{"formula": "N_i in a-HfO2/a-SiO2 between TiN(001) electrodes (+1.7 O/nm²)", "case": "in the electrode's outer plane at interface 2 (with the amorphous SiO2), 8.6×10¹³ per cm²", "xc": "r2SCAN", "remark": "one site in one model", "length of the N atom's shortest bond, to N [Å]": 1.400, "Bader charge of the N atom [e]": -1.19}